| Crystal | Space group | Case | Theory | Remark | Smallest-magnitude principal value of the ²⁹Si hyperfine tensor [MHz] | ²⁹Si principal hyperfine coupling constant (intermediate in magnitude) [MHz] | ²⁹Si A-tensor eigenvalue of greatest magnitude [MHz] |
|---|---|---|---|---|---|---|---|
| 3C-SiC | F-43m, #216 | Pt_Si, 3C polytype, charge -1, spin 3/2, about Td symmetry, nucleus: Si with 4 C at 1.87 to 1.89 Å, 6.17 Å from the atom with the most spin, mean of 12 alike | HSE | the isotropic part lacks core polarization | -0.31 | -0.35 | -1.08 |